Compound; Space group; Case; Method; Remark; Theoretical band gap E_g [eV]; experiment
tetragonal Ba₂Sc₂O₅; P4/mmm, #123; -; B3LYP; -; 3.36; -
orthorhombic ordered Ba₃Sr₀.₅Ca₁.₅Mg; Imm2, #44; -; PBEsol; -; 0.00; -
InFeB2O6; R-3; +2% uniaxial strain along [11-20], other dimensions held; r2SCAN; not the ground state; 1.64; -
KNa2POS3; Cm; at 1.5 GPa; DD-PBE0; -; 5.43; -
orthorhombic vanadium monoselenide; Pnma, #62; -; r2SCAN; -; 0.00; -
GaAl2As3; P31m; -; DD-r²SCANH; -; 2.09; -
Mo2SSe2Te; Pm; +2% biaxial strain in the (001) plane, other dimensions held; LDA (VWN); -; 0.72; -
monoclinic NaAlSe₂; C2, #5; -1.2% [010] uniaxial strain; RS-DDH; -; 4.95; -
hexagonal SrMg₃Pd₂; P6/mmm, #191; -; HSE12; -; 0.00; -
orthorhombic YbAgRuSi₂; F222, #22; -; HSE06; -; 0.00; -
pirquitasite (silver zinc tin sulfide); I4̄, #82; at 2 GPa; PBEsol; -; 0.42; -
In3GaP2As2; Amm2; -; LDA; -; 0.00; -
tetragonal Ag₂WTe₄; I4̄2m, #121; -; BEEF-vdW; -; 0.51; -
orthorhombic YHS₂; Pmn2₁, #31; -; r²SCAN+D3(BJ); -; 2.65; -
cubic lithium hexafluorotantalate; Fm3̄m, #225; -; HSE06; -; 8.55; -
Pb3CdSnS5; R3m; +1% uniaxial strain along [0001], other dimensions held; RS-DDH; -; 0.66; -
cubic Ba₃AlO; Pm3̄m, #221; -; PBEsol; -; 0.00; -
PtCu; Pmma; -; r²SCAN+rVV10; -; 0.00; -
InGa4AlSb6; P3m1; -; vdW-DF2; -; 0.00; -
monoclinic ordered Ge₀.₂Si₀.₈; C2/m, #12; -; HSE06; -; 1.09; Ge0.2Si0.8 (alloy, amorphous): optical gap = 1.62 eV (film, hydrogenated (a-Si1-xGex:H), glow discharge)
hexagonal YRuZn; P6̄m2, #187; -; LDA; -; 0.00; -
rhombohedral ordered In₀.₂₅Al₀.₇₅As₀.₅Sb₀.₅; R3m, #160; (0001) in-plane biaxial strain of -1.5%; r2SCAN; -; 0.86; -
orthorhombic HgP₂; Pna2₁, #33; +1.5% [001] uniaxial strain; DD-PBE0+SOC; -; 1.62; -
zinc-blende cadmium sulfide; -; -; TPSS; -; 1.27; band gap = 2.4 eV (zincblende, 300 K, direct)
hexagonal lithium arsenide; P6₃/mmc, #194; -; LC-ωPBE; -; 5.35; -
rhombohedral InSbTe₃; R3m, #160; +4.5% shear, axes [11̄00] and [0001]; optB88-vdW; -; 0.00; -
orthorhombic TaTiMn; Imma, #74; -; HSE12; doubtful: it relaxed to a cell whose proportions differ from the given one's by over 8%; 0.00; -
cubic NbRu₂Al; Fm3̄m, #225; (001) in-plane biaxial strain of +1.5%, no out-of-plane cell relaxation; MS0; -; 0.00; -
rhombohedral ordered Cd₀.₅Zn₀.₅Se₀.₂₅Te₀.₇₅; R3m, #160; -; B3PW91; -; 1.66; -
trigonal ordered Na₀.₅Li₀.₅NbO₂; P3̄m1, #164; m/n superlattice, m = 1, n = 1; PBEsol0; -; 3.02; -
MnSi; Pm-3m; -; N12-SX; -; 0.00; MnSi (P213): band gap = 0 eV (a metal, no gap)
tetragonal Mo₃RhPt₂; P4/mmm, #123; fixed Ta₃RhPt₂ cell; HISS+SOC; -; 0.00; -